{"compound": "VBiO4", "space_group": "Pnna, orthorhombic", "method": "r2SCAN", "average volume of bismuth atoms by Bader partitioning [Å³]": 18.9, "average volume of vanadium atoms by Bader partitioning [Å³]": 6.7, "average volume of oxygen atoms by Bader partitioning [Å³]": 13.1}